Formula & Case & Functional & Remark & Result \\
\hline
Al$_{0.67}$Sc$_{0.33}$N (wurtzite), Ga content 16.7% of cation sites & (0001)-oriented film at +3% biaxial strain, single Al$_{24}$Sc$_{16}$Ga$_{8}$N$_{48}$ special quasirandom structure & HSE06 on r²SCAN+rVV10 geometries & this method missed its lab check & calculated band-gap energy (counting any defect levels) 3.82 eV \\
AlN:Lu (16.7 cat%), layered hexagonal structure with the layers fixed flat & +3% biaxial strain relative to the wurtzite phase's (0001) plane, one Al$_{40}$Lu$_{8}$N$_{48}$ SQS cell & HSE06 on r²SCAN+rVV10 geometries & this method missed its lab check & calculated band-gap energy (counting any defect levels) 3.42 eV \\
antipolar orthorhombic Pbca HfO$_{2}$ with a magnesium cation fraction of 3.12% and a compensating oxygen-vacancy concentration of 1.56% of O sites & epitaxially strained to the (001) plane of the polar phase at -2% biaxial strain, in its own lowest-energy orientation, single Hf$_{31}$MgO$_{63}$ SQS & HSE06 on r²SCAN+rVV10 geometries & not checked against measurements & calculated band-gap energy (counting any defect levels) 5.51 eV \\
antipolar orthorhombic (Pbca) Hf0.5Zr0.5O2 with Ge on 9.38% of the cation sites & stress-free, one quasi-random Zr15Hf14Ge3O64 cell & r2SCAN & not checked against measurements & calculated band-gap energy (counting any defect levels) 3.90 eV \\
polar orthorhombic (Pca21) Hf$_{0.5}$Zr$_{0.5}$O$_{2}$ with N on 3.12% of the anion sites and compensating vacancies on 1.56% of the O sites & (001)-oriented film at +2% biaxial strain, single Hf$_{16}$Zr$_{16}$O$_{61}$N$_{2}$ special quasirandom structure & PBEsol & not checked against measurements & calculated band-gap energy (counting any defect levels) 3.11 eV \\
nonpolar orthorhombic Pbcn polymorph of HfO$_{2}$ at an Al cation fraction of 6.25% and a compensating O-vacancy site fraction of 1.56% & epitaxially strained to the (001) plane of the polar phase at -2% biaxial strain, in its own lowest-energy orientation, single Hf$_{30}$Al$_{2}$O$_{63}$ SQS & r2SCAN & not checked against measurements & calculated band-gap energy (counting any defect levels) 4.38 eV \\
180° domain wall on the (010) plane of Pca2_1 Zr$_{0.75}$Hf$_{0.25}$O$_{2}$ & with the tetragonal pattern kept and the polar layers in register, cations ordered with one Hf in each 12-atom cell & r²SCAN+rVV10 & not checked against measurements & calculated band-gap energy (of a single domain, on the supercell's k-mesh) 4.48 eV; calculated band-gap energy (with the walls, on the supercell's k-mesh) 4.40 eV; VBM energy measured from the VBM of a single domain 0.09 eV; E$_{c}$ − E$_{c}$(single domain) 0.01 eV \\
antipolar Pbca-ZrO$_{2}$ with 3.12% of the host cations replaced by carbon & relaxed lattice parameters and positions (zero stress), one Zr$_{31}$CO$_{64}$ SQS, no configurational averaging & HSE06 on r²SCAN+rVV10 geometries & not checked against measurements & calculated band-gap energy (counting any defect levels) 5.11 eV \\
non-polar orthorhombic (Pbcn) HfO2 with Zr on 25% of the cation sites, with the dopants filling adjacent cation planes in turn, normal to the polar phase's c axis & relaxed lattice, Hf$_{24}$Zr$_{8}$O$_{64}$ simulation cell & HSE06 on r²SCAN+rVV10 geometries & - & calculated band-gap energy (counting any defect levels) 6.40 eV \\
wurtzite GaN with La on 16.7% of the cation sites & (0001) film at +1% biaxial strain, one quasi-random Ga40La8N48 cell & LDA & the same calculation in HSE06 missed its lab check & calculated band-gap energy (counting any defect levels) 1.36 eV \\
polar o-Hf$_{0.5}$Zr$_{0.5}$O$_{2}$ with 6.25% of the cations replaced by Ga and 1.56% of the O sites left vacant as compensation & (001)-oriented film at -3% epitaxial strain, biaxial, one Hf$_{15}$Zr$_{15}$Ga$_{2}$O$_{63}$ special quasirandom structure, uniform switching in which polar layers become spacers and vice versa & HSE06 on r²SCAN+rVV10 geometries & - & calculated band-gap energy (at the transition state) 5.14 eV \\
polar o-ZrO$_{2}$ with 3.12% of the cations replaced by Ca and 1.56% of the O sites left vacant as compensation & (001)-oriented film at -3% biaxial strain, single Zr$_{31}$CaO$_{63}$ special quasirandom structure & HSE06 on r²SCAN+rVV10 geometries & not checked against measurements & calculated band-gap energy (counting any defect levels) 5.07 eV \\
polar o-ZrO$_{2}$ with 6.25% of the cations replaced by Al and 1.56% of the O sites left vacant as compensation & epitaxially strained to the (111) plane of the polar phase at -1% biaxial strain, in its own lowest-energy orientation, single Zr$_{30}$Al$_{2}$O$_{63}$ SQS & r²SCAN+rVV10 & not checked against measurements; the best-oriented polar phase is strongly distorted & calculated band-gap energy (counting any defect levels) 4.08 eV \\
GaN (wurtzite), Sc content 25% of cation sites & (0001) film, ε$_{xx}$ = ε$_{yy}$ = +3%, single SQS cell (Ga$_{36}$Sc$_{12}$N$_{48}$), lowest unconstrained switching pathway found, 48 f.u. switched & HSE06 on r²SCAN+rVV10 geometries & - & calculated band-gap energy (at the transition state) 2.97 eV \\
tetragonal (P42/nmc) Hf0.5Zr0.5O2 with Mn on 9.38% of the cation sites and compensating vacancies on 4.69% of the O sites & stress-free, one quasi-random Zr15Hf14Mn3O61 cell & HSE06 on r²SCAN+rVV10 geometries & not checked against measurements; the tetragonal cell is distorted, and is tetragonal only on average; an electronic state is unsure & calculated band-gap energy (counting any defect levels) 3.74 eV \\
polar orthorhombic (Pca21) HfO2 with Co on 6.25% of the cation sites and compensating vacancies on 3.12% of the O sites & stress-free, one quasi-random Hf30Co2O62 cell, uniform polarization reversal with oxygen crossing the cation planes, through Pbcm & HSE06 on r²SCAN+rVV10 geometries & - & calculated band-gap energy (at the transition state) 4.07 eV \\
antipolar orthorhombic Pbca HfO$_{2}$ with an iron cation fraction of 12.5% and a compensating oxygen-vacancy concentration of 3.12% of O sites & relaxed lattice parameters and positions (zero stress), one Hf$_{28}$Fe$_{4}$O$_{62}$ SQS, no configurational averaging & r2SCAN & not checked against measurements; an electronic state is unsure & calculated band-gap energy (counting any defect levels) 2.05 eV \\
Li-V co-doped wurtzite AlN with 4.17% Li and 4.17% V on the cation sites & relaxed lattice parameters and positions (zero stress), one Al$_{44}$Li$_{2}$V$_{2}$N$_{48}$ SQS, no configurational averaging & r²SCAN+rVV10 & the same calculation in HSE06 missed its lab check & calculated band-gap energy (counting any defect levels) 1.26 eV \\
monoclinic (P21/c) ZrO2 with La on 6.25% of the cation sites and Ta on 6.25% of the cation sites & clamped to the polar phase's (001) plane at +2% biaxial strain, in its own lowest orientation, one quasi-random Zr28La2Ta2O64 cell & LDA & not checked against measurements & calculated band-gap energy (counting any defect levels) 3.50 eV \\
polar orthorhombic (Pca21) HfO2 with Ca on 3.12% of the cation sites and compensating vacancies on 1.56% of the O sites & (111) film at -3% biaxial strain, one quasi-random Hf31CaO63 cell & LDA & not checked against measurements & calculated band-gap energy (counting any defect levels) 3.65 eV \\
polar orthorhombic (Pca21) HfO2 with Y on 3.12% of the cation sites and Nb on 3.12% of the cation sites & stress-free, one quasi-random Hf30YNbO64 cell & r2SCAN & not checked against measurements & calculated band-gap energy (counting any defect levels) 3.54 eV \\
tetragonal ZrO$_{2}$ in P42/nmc with Mo at 6.25% of the cation sites and cation vacancies at 3.12% of the cation sites for charge neutrality & relaxed lattice parameters and positions (zero stress), one Zr$_{29}$Mo$_{2}$O$_{64}$ SQS, no configurational averaging & HSE06 & not checked against measurements; the tetragonal cell is distorted, and is tetragonal only on average & calculated band-gap energy (counting any defect levels) 3.80 eV \\
AlN:Ca,Zr (8.33 and 8.33 cat%, respectively), layered hexagonal structure with the layers fixed flat & relaxed lattice parameters and positions (zero stress), one Al$_{40}$Ca$_{4}$Zr$_{4}$N$_{48}$ SQS, no configurational averaging & PBEsol & the same calculation in HSE06 missed its lab check & calculated band-gap energy (counting any defect levels) 1.76 eV \\
polar o-ZrO$_{2}$ with 6.25% of the cations replaced by Y and 1.56% of the O sites left vacant as compensation & (001)-oriented film at -1% biaxial strain, single Zr$_{30}$Y$_{2}$O$_{63}$ special quasirandom structure & HSE06 on r²SCAN+rVV10 geometries & not checked against measurements & calculated band-gap energy (counting any defect levels) 4.85 eV \\
Hf$_{0.5}$Zr$_{0.5}$O$_{2}$ in the monoclinic P21/c phase with cation-site fractions of 6.25% Gd and 3.12% Ce and a compensating O-site vacancy fraction of 1.56% & relaxed lattice parameters and positions (zero stress), one Zr$_{15}$Hf$_{14}$Gd$_{2}$CeO$_{63}$ SQS, no configurational averaging & HSE06 on r²SCAN+rVV10 geometries & not checked against measurements; 4f levels left out & calculated band-gap energy (counting any defect levels) 3.78 eV \\
Hf$_{0.5}$Zr$_{0.5}$O$_{2}$:(Ca,W) in the polar Pca2₁ phase, on 6.25% and 6.25% of cation sites respectively & 0 GPa, one Hf$_{14}$Zr$_{14}$Ca$_{2}$W$_{2}$O$_{64}$ quasirandom supercell, spatially uniform +P to −P switching, tetragonal pathway & HSE06 on r²SCAN+rVV10 geometries & - & calculated band-gap energy (at the transition state) 4.20 eV \\
tetragonal (P42/nmc) HfO2 with Gd on 6.25% of the cation sites, Ce on 3.12% of the cation sites and compensating vacancies on 1.56% of the O sites & stress-free, one quasi-random Hf29Gd2CeO63 cell & PBEsol & not checked against measurements; 4f levels left out & calculated band-gap energy (counting any defect levels) 2.15 eV \\
P21/c phase of HfO$_{2}$ & lattice-matched to the polar phase's (011) plane under +1% biaxial strain, in its own preferred orientation by energy & HSE06 on r²SCAN+rVV10 geometries & not checked against measurements & calculated band-gap energy 5.79 eV \\
AlN:Sc (33.3 cat%), layered hexagonal structure with the layers fixed flat & +1% biaxial strain relative to the wurtzite phase's (0001) plane, one Al$_{32}$Sc$_{16}$N$_{48}$ SQS cell & HSE06 on r²SCAN+rVV10 geometries & this method missed its lab check & calculated band-gap energy (counting any defect levels) 2.50 eV \\
GaN:Zn,Hf (16.7 and 16.7 cat%, respectively), layered hexagonal structure with the layers fixed flat & relaxed lattice parameters and positions (zero stress), one Ga$_{32}$Zn$_{8}$Hf$_{8}$N$_{48}$ SQS, no configurational averaging & HSE06 on r²SCAN+rVV10 geometries & this method missed its lab check & calculated band-gap energy (counting any defect levels) 2.25 eV \\
P21/c monoclinic phase of ZrO$_{2}$ with Ba dopants at 6.25% of cation sites and charge-neutralizing O vacancies at 3.12% of sites & epitaxially strained to the (001) plane of the polar phase at -2% biaxial strain, in its own lowest-energy orientation, single Zr$_{30}$Ba$_{2}$O$_{62}$ SQS & HSE06 on r²SCAN+rVV10 geometries & not checked against measurements & calculated band-gap energy (counting any defect levels) 5.32 eV \\
Ruddlesden–Popper (RP) compound Sr$_{2}$HfO$_{4}$ & pseudomorphic (001) layer, equibiaxial strain +2%, crystal symmetry P42/ncm & HSE06 on r²SCAN+rVV10 geometries & not checked against measurements & calculated band-gap energy 5.23 eV \\